A surface Ga atom (bonded to 5 O, and to F of the adsorbate; 1.9 Å below the adsorbate-free surface's top heavy atom; Ga-O 1.88 to 2.12 Å, Ga-adsorbate F 2.06 Å) beside intact adsorbed MoF6 on hydroxylated β-Ga$_{2}$O$_{3}$(010) (5.8 terminal OH/nm², 5.8 bridging OH/nm²) (adsorbed at a surface density of 0.73 × 10¹⁴ per cm²) was studied in r2SCAN ΔSCF on r2SCAN+rVV10 geometries (remark: its lab check passed, but had no case like this; at best metastable, as a reacted form is lower; a bond of the surface opens), where its ΔBE(Ga 2p3/2) vs. the substrate peak equals 0.58 eV, its Ga 2p3/2 core-level shift excluding final-state screening, relative to the same line of the substrate equals 0.33 eV and its core-hole screening contribution to the Ga 2p3/2 BE shift relative to the substrate signal equals 0.25 eV.